Computed values

Compound; Symmetry; Case; Theory; Remark; Result; observed
Mg2SiC2; Ibam; -; HSEsol; -; cell volume per atom 11.6 Å^3/atom; -
La3Ni3SbAs2; Cmcm, No. 63; -; PBE; -; E_form -1.00 eV per atom; -
silver tetrachloroaluminate; I-4, No. 82; -; r²SCAN+rVV10; -; "D_calc 2.88 g/cm^3; decomposition energy (negative if stable) 11 meV atom⁻¹; E_coh per atom 3.48 eV per atom"; -
barium hexafluorogermanate; R-3m, No. 166; -; r²SCAN+rVV10; -; "D_calc 4.97 g/cm^3; decomposition energy (negative if stable) -125 meV atom⁻¹; E_coh per atom 4.87 eV per atom"; density = 4.56 g/cm³
K3NiO3; C2/m, No. 12; -; r2SCAN; -; cell volume per atom 17.3 Å^3/atom; -
potassium hexafluoroniobate; P-31c, No. 163; compare: structure; PBE against the same structure; -; PBE energy above the lower-lying structure in the trial's report -6 meV atom⁻¹; -
Th2Pt2In; Immm, No. 71; -; r2SCAN; -; "D_calc 13.52 g/cm^3; decomposition energy (negative if stable) 183 meV atom⁻¹; E_coh per atom 6.15 eV per atom; electronic DOS g(EF) 1.04 per eV per atom"; -
MnMo2O7; P312, No. 149; -; r2SCAN; -; E_form -2.07 eV per atom; -
BaBeC3; P4/nmm, No. 129; -; r²SCAN+rVV10; -; "D_calc 3.10 g/cm^3; E_coh per atom 5.83 eV per atom"; -
RbTiF4; Cmcm; -; r²SCAN+U; -; E_form -3.54 eV per atom; -
Ca2CdN2; I4/mmm, No. 139; -; HSE06; -; calculated band gap Eg 0.83 eV; -
VIBr2; P-1, No. 2; -; r²SCAN+U+rVV10; the magnetic order is undecided; "maximum local moment m_max 1.89 μB; volume magnetization μ0M 0.19 T; energy gain of the FM state over the most stable alternative spin configuration 1 meV per magnetic atom"; -